Calculated properties

tetragonal pentamolybdenum trisilicide by r2SCAN+SOC (remark: not checked against measurements) => ballistic conductance per area (across the (001) plane) 0.429 ×10¹⁵ S/m², ballistic conductance per area (across the (100) plane) 0.490 ×10¹⁵ S/m², ballistic conductance per area (across the (110) plane) 0.457 ×10¹⁵ S/m², ballistic conductance per area (across the (101) plane) 0.442 ×10¹⁵ S/m², ballistic conductance per area (across the (111) plane) 0.450 ×10¹⁵ S/m², ballistic conductance per area (mean over all planes) 0.464 ×10¹⁵ S/m²
hafnium lead carbide MAX phase by RPBE (remark: not checked against measurements) => ballistic conductance per area (across the (0001) plane) 0.239 ×10¹⁵ S/m², ballistic conductance per area (across the (10-10) plane) 0.655 ×10¹⁵ S/m², ballistic conductance per area (across the (11-20) plane) 0.659 ×10¹⁵ S/m², ballistic conductance per area (across the (10-11) plane) 0.647 ×10¹⁵ S/m², ballistic conductance per area (mean over all planes) 0.552 ×10¹⁵ S/m²
calcium subnitride in R-3m, cell and coordinates from the r²SCAN meta-GGA by HSE06 (remark: without dispersion, so weakly bound layers or chains may lie too far apart) => ballistic conductance per area (across the (0001) plane) 0.0673 ×10¹⁵ S/m², ballistic conductance per area (across the (10-10) plane) 0.287 ×10¹⁵ S/m², ballistic conductance per area (across the (11-20) plane) 0.289 ×10¹⁵ S/m², ballistic conductance per area (across the (10-11) plane) 0.284 ×10¹⁵ S/m²
NiB in Cmcm by GGA-PBEsol (remark: not checked against measurements) => ballistic conductance per area (across the (111) plane) 0.681 ×10¹⁵ S/m², ballistic conductance per area (mean over all planes) 0.695 ×10¹⁵ S/m²
Pt7Cu in Fm-3m by LAK (remark: not checked against measurements) => ballistic conductance per area (across the (001) plane) 1.47 ×10¹⁵ S/m², ballistic conductance per area (across the (110) plane) 1.46 ×10¹⁵ S/m², ballistic conductance per area (across the (111) plane) 1.38 ×10¹⁵ S/m², ballistic conductance per area (mean over all planes) 1.47 ×10¹⁵ S/m²
Cd3In in Pm-3m by GGA-PBEsol (remark: not checked against measurements; the lattice has imaginary phonons at 295 K in one or more functionals) => ballistic conductance per area (across the (001) plane) 0.908 ×10¹⁵ S/m², ballistic conductance per area (across the (110) plane) 0.900 ×10¹⁵ S/m², ballistic conductance per area (across the (111) plane) 0.890 ×10¹⁵ S/m², ballistic conductance per area (mean over all planes) 0.898 ×10¹⁵ S/m²
CaPdPb in P-62m, r2SCAN structure by r2SCAN+SOC => ballistic conductance per area (across the (0001) plane) 0.259 ×10¹⁵ S/m², ballistic conductance per area (across the (10-10) plane) 0.270 ×10¹⁵ S/m², ballistic conductance per area (across the (11-20) plane) 0.270 ×10¹⁵ S/m², ballistic conductance per area (across the (10-11) plane) 0.295 ×10¹⁵ S/m²
NiPdTe in Pnma, r2SCAN-optimized geometry with lattice parameters b < c < a by LAK => ballistic conductance per area (across the (001) plane) 0.402 ×10¹⁵ S/m², ballistic conductance per area (across the (100) plane) 0.393 ×10¹⁵ S/m², ballistic conductance per area (across the (010) plane) 0.576 ×10¹⁵ S/m², ballistic conductance per area (across the (110) plane) 0.536 ×10¹⁵ S/m², ballistic conductance per area (across the (101) plane) 0.397 ×10¹⁵ S/m², ballistic conductance per area (across the (011) plane) 0.520 ×10¹⁵ S/m²
C54 titanium digermanide, r2SCAN-optimized geometry with lattice parameters a < b < c by HSE06 => ballistic conductance per area (across the (001) plane) 0.469 ×10¹⁵ S/m², ballistic conductance per area (across the (100) plane) 0.553 ×10¹⁵ S/m², ballistic conductance per area (across the (010) plane) 0.479 ×10¹⁵ S/m², ballistic conductance per area (across the (110) plane) 0.534 ×10¹⁵ S/m², ballistic conductance per area (across the (101) plane) 0.526 ×10¹⁵ S/m², ballistic conductance per area (across the (011) plane) 0.516 ×10¹⁵ S/m²
B33 HfPt in Cmcm, r2SCAN structure, axes a < c < b by LAK (remark: the lattice has imaginary phonons at 295 K in one or more functionals) => ballistic conductance per area (across the (111) plane) 0.486 ×10¹⁵ S/m²
sudburyite (palladium monoantimonide), cell and coordinates from the r²SCAN meta-GGA by HSE06 => ballistic conductance per area (across the (0001) plane) 0.770 ×10¹⁵ S/m², ballistic conductance per area (across the (10-10) plane) 0.724 ×10¹⁵ S/m², ballistic conductance per area (across the (11-20) plane) 0.751 ×10¹⁵ S/m², ballistic conductance per area (across the (10-11) plane) 0.731 ×10¹⁵ S/m²
Ba3Ge5 in Cmcm, r²SCAN geometry, b < a < c setting by LAK => ballistic conductance per area (across the (001) plane) 0.211 ×10¹⁵ S/m², ballistic conductance per area (across the (100) plane) 0.183 ×10¹⁵ S/m², ballistic conductance per area (across the (010) plane) 0.180 ×10¹⁵ S/m², ballistic conductance per area (across the (110) plane) 0.196 ×10¹⁵ S/m², ballistic conductance per area (across the (101) plane) 0.209 ×10¹⁵ S/m², ballistic conductance per area (across the (011) plane) 0.206 ×10¹⁵ S/m²
Rb2Au3 in Immm, r2SCAN-optimized geometry with lattice parameters a < b < c by HSE06 => ballistic conductance per area (across the (001) plane) 0.106 ×10¹⁵ S/m², ballistic conductance per area (across the (100) plane) 0.257 ×10¹⁵ S/m², ballistic conductance per area (across the (010) plane) 0.267 ×10¹⁵ S/m², ballistic conductance per area (across the (110) plane) 0.306 ×10¹⁵ S/m², ballistic conductance per area (across the (101) plane) 0.249 ×10¹⁵ S/m², ballistic conductance per area (across the (011) plane) 0.252 ×10¹⁵ S/m²
Sc3OsC4 in Immm, r2SCAN structure, axes a < b < c by HSE06 => ballistic conductance per area (across the (111) plane) 0.429 ×10¹⁵ S/m²
Ag2ScAl in Fm-3m, cell and coordinates from the r²SCAN meta-GGA by HSE06 => ballistic conductance per area (across the (001) plane) 0.483 ×10¹⁵ S/m², ballistic conductance per area (across the (110) plane) 0.499 ×10¹⁵ S/m², ballistic conductance per area (across the (111) plane) 0.532 ×10¹⁵ S/m²
Li in Im-3m by TASK (remark: not checked against measurements) => ballistic conductance per area (across the (001) plane) 0.776 ×10¹⁵ S/m², ballistic conductance per area (across the (110) plane) 0.771 ×10¹⁵ S/m², ballistic conductance per area (across the (111) plane) 0.792 ×10¹⁵ S/m², ballistic conductance per area (mean over all planes) 0.777 ×10¹⁵ S/m²
NiAs-type PtSb in P63/mmc, cell and coordinates from the r²SCAN meta-GGA by LAK => ballistic conductance per area (across the (0001) plane) 0.702 ×10¹⁵ S/m², ballistic conductance per area (across the (10-10) plane) 0.653 ×10¹⁵ S/m², ballistic conductance per area (across the (11-20) plane) 0.661 ×10¹⁵ S/m², ballistic conductance per area (across the (10-11) plane) 0.655 ×10¹⁵ S/m²
tungsten diphosphide in Cmc21, r²SCAN geometry, a < c < b setting by HSE06 => ballistic conductance per area (across the (111) plane) 0.159 ×10¹⁵ S/m²
ZrCu2Zn in Fm-3m, cell and coordinates from the r²SCAN meta-GGA by GGA-PBEsol => ballistic conductance per area (across the (001) plane) 0.476 ×10¹⁵ S/m², ballistic conductance per area (across the (110) plane) 0.497 ×10¹⁵ S/m², ballistic conductance per area (across the (111) plane) 0.511 ×10¹⁵ S/m²
CuBi in Pmma, r²SCAN geometry, b < a < c setting by LAK (remark: without dispersion, so weakly bound layers or chains may lie too far apart) => ballistic conductance per area (across the (111) plane) 0.430 ×10¹⁵ S/m²
Rh3InPbS2 in R-3m, cell and coordinates from the r²SCAN meta-GGA by r2SCAN+SOC => ballistic conductance per area (across the (0001) plane) 0.0839 ×10¹⁵ S/m², ballistic conductance per area (across the (10-10) plane) 0.167 ×10¹⁵ S/m², ballistic conductance per area (across the (11-20) plane) 0.166 ×10¹⁵ S/m², ballistic conductance per area (across the (10-11) plane) 0.162 ×10¹⁵ S/m²
BaPdSi in P213, cell and coordinates from the r²SCAN meta-GGA by HSE06 => ballistic conductance per area (across the (001) plane) 0.157 ×10¹⁵ S/m², ballistic conductance per area (across the (110) plane) 0.164 ×10¹⁵ S/m², ballistic conductance per area (across the (111) plane) 0.166 ×10¹⁵ S/m²
SrRh2Ge2 in I4/mmm, cell and coordinates from the r²SCAN meta-GGA by HSE06 => ballistic conductance per area (across the (001) plane) 0.405 ×10¹⁵ S/m², ballistic conductance per area (across the (100) plane) 0.295 ×10¹⁵ S/m², ballistic conductance per area (across the (110) plane) 0.293 ×10¹⁵ S/m², ballistic conductance per area (across the (101) plane) 0.325 ×10¹⁵ S/m², ballistic conductance per area (across the (111) plane) 0.304 ×10¹⁵ S/m²
shandite-type Rh3Pb2S2, cell and coordinates from the r²SCAN meta-GGA by r²SCAN => ballistic conductance per area (across the (0001) plane) 0.321 ×10¹⁵ S/m², ballistic conductance per area (across the (10-10) plane) 0.346 ×10¹⁵ S/m², ballistic conductance per area (across the (11-20) plane) 0.344 ×10¹⁵ S/m², ballistic conductance per area (across the (10-11) plane) 0.349 ×10¹⁵ S/m²
BaPdAs2 in Cmcm, at the r2SCAN equilibrium geometry, lattice constants ordered c < a < b by LAK => ballistic conductance per area (across the (111) plane) 0.383 ×10¹⁵ S/m²
L12 Ni3Ge in Pm-3m, cell and coordinates from the r²SCAN meta-GGA by GGA-PBEsol => ballistic conductance per area (across the (001) plane) 0.244 ×10¹⁵ S/m², ballistic conductance per area (across the (110) plane) 0.273 ×10¹⁵ S/m², ballistic conductance per area (across the (111) plane) 0.276 ×10¹⁵ S/m²
YCu2Si2 in I4/mmm, cell and coordinates from the r²SCAN meta-GGA by HSE06 => ballistic conductance per area (across the (001) plane) 0.460 ×10¹⁵ S/m², ballistic conductance per area (across the (100) plane) 0.451 ×10¹⁵ S/m², ballistic conductance per area (across the (110) plane) 0.425 ×10¹⁵ S/m², ballistic conductance per area (across the (101) plane) 0.456 ×10¹⁵ S/m², ballistic conductance per area (across the (111) plane) 0.432 ×10¹⁵ S/m²
CuAuSn in I4/mmm by RPBE (remark: not checked against measurements) => ballistic conductance per area (across the (001) plane) 0.569 ×10¹⁵ S/m², ballistic conductance per area (across the (100) plane) 0.727 ×10¹⁵ S/m², ballistic conductance per area (across the (110) plane) 0.707 ×10¹⁵ S/m², ballistic conductance per area (across the (101) plane) 0.731 ×10¹⁵ S/m², ballistic conductance per area (across the (111) plane) 0.712 ×10¹⁵ S/m², ballistic conductance per area (mean over all planes) 0.682 ×10¹⁵ S/m²
La3Ru8B6 in Fmmm, r2SCAN-optimized geometry with lattice parameters a < b < c by GGA-PBEsol => ballistic conductance per area (across the (001) plane) 0.383 ×10¹⁵ S/m², ballistic conductance per area (across the (100) plane) 0.596 ×10¹⁵ S/m², ballistic conductance per area (across the (010) plane) 0.398 ×10¹⁵ S/m², ballistic conductance per area (across the (110) plane) 0.568 ×10¹⁵ S/m², ballistic conductance per area (across the (101) plane) 0.587 ×10¹⁵ S/m², ballistic conductance per area (across the (011) plane) 0.425 ×10¹⁵ S/m²
OsAl in Pm-3m, cell and coordinates from the r²SCAN meta-GGA by r²SCAN => ballistic conductance per area (across the (001) plane) 1.26 ×10¹⁵ S/m², ballistic conductance per area (across the (110) plane) 1.36 ×10¹⁵ S/m², ballistic conductance per area (across the (111) plane) 1.38 ×10¹⁵ S/m²
ScCu2 in I4/mmm by GGA-PBEsol (remark: not checked against measurements) => ballistic conductance per area (across the (001) plane) 0.489 ×10¹⁵ S/m², ballistic conductance per area (across the (100) plane) 0.559 ×10¹⁵ S/m², ballistic conductance per area (across the (110) plane) 0.599 ×10¹⁵ S/m², ballistic conductance per area (across the (101) plane) 0.563 ×10¹⁵ S/m², ballistic conductance per area (across the (111) plane) 0.592 ×10¹⁵ S/m², ballistic conductance per area (mean over all planes) 0.559 ×10¹⁵ S/m²
SrMg2Pd in Cmcm, r2SCAN structure, axes a < c < b by GGA-PBEsol => ballistic conductance per area (across the (001) plane) 0.542 ×10¹⁵ S/m², ballistic conductance per area (across the (100) plane) 0.426 ×10¹⁵ S/m², ballistic conductance per area (across the (010) plane) 0.290 ×10¹⁵ S/m², ballistic conductance per area (across the (110) plane) 0.435 ×10¹⁵ S/m², ballistic conductance per area (across the (101) plane) 0.486 ×10¹⁵ S/m², ballistic conductance per area (across the (011) plane) 0.489 ×10¹⁵ S/m²